{"formula": "AlRu5Zr2Si2", "sg": "No. 127", "xc": "r²SCAN", "elastic stiffness C11 [GPa]": 345, "elastic stiffness C12 [GPa]": 167, "elastic stiffness C13 [GPa]": 139, "elastic stiffness C33 [GPa]": 357, "elastic stiffness C44 [GPa]": 106, "elastic stiffness C66 [GPa]": 139}
{"formula": "SmPtSn", "sg": "Pnma", "xc": "r²SCAN", "elastic stiffness C44 [GPa]": 56.5, "elastic stiffness C55 [GPa]": 45.1, "elastic stiffness C66 [GPa]": 43.5}
{"formula": "Co7W", "sg": "No. 225", "xc": "r²SCAN", "elastic stiffness C11 [GPa]": 285, "elastic stiffness C12 [GPa]": 213, "elastic stiffness C44 [GPa]": 158}
{"formula": "Nd3Si2O8Cl", "sg": "C2/c", "xc": "r²SCAN", "elastic stiffness C11 [GPa]": 162, "elastic stiffness C12 [GPa]": 78.7, "elastic stiffness C13 [GPa]": 94.8, "elastic stiffness C22 [GPa]": 199, "elastic stiffness C23 [GPa]": 84.1, "elastic stiffness C33 [GPa]": 209}
{"formula": "PtNb2Se2S4", "sg": "No. 12", "xc": "r²SCAN+rVV10", "elastic stiffness C11 [GPa]": 42.2, "elastic stiffness C12 [GPa]": 11.9, "elastic stiffness C13 [GPa]": 16.6, "elastic stiffness C22 [GPa]": 170, "elastic stiffness C23 [GPa]": 31.0, "elastic stiffness C33 [GPa]": 167}
{"formula": "AlMnTeO6", "sg": "No. 15", "xc": "r²SCAN+U", "elastic stiffness C44 [GPa]": 84.1, "elastic stiffness C55 [GPa]": 61.2, "elastic stiffness C66 [GPa]": 104, "elastic stiffness C15 [GPa]": -23.9, "elastic stiffness C25 [GPa]": 31.0, "elastic stiffness C35 [GPa]": 11.5}
{"formula": "C11H12ClNO4", "sg": "No. 2", "xc": "r²SCAN+rVV10", "elastic stiffness C11 [GPa]": 18.9, "elastic stiffness C12 [GPa]": 9.3, "elastic stiffness C13 [GPa]": 12.3, "elastic stiffness C22 [GPa]": 32.3, "elastic stiffness C23 [GPa]": 16.3, "elastic stiffness C33 [GPa]": 48.4}
{"formula": "TaAl4", "sg": "I4/m", "xc": "r²SCAN", "remark": "elastically unstable", "elastic stiffness C11 [GPa]": 97.2, "elastic stiffness C12 [GPa]": 181, "elastic stiffness C13 [GPa]": 87.2, "elastic stiffness C33 [GPa]": 183, "elastic stiffness C44 [GPa]": 67.1, "elastic stiffness C66 [GPa]": 94.7}